Calculated properties

r2SCAN meta-GGA run on Be4HgZnP4 [P-4m2], (102) surface plane finished: surface energy = 0.46 J/m^2
r2SCAN meta-GGA run on Co5SiB2 [I4/mcm], (102) surface plane finished: surface energy = 2.31 J/m^2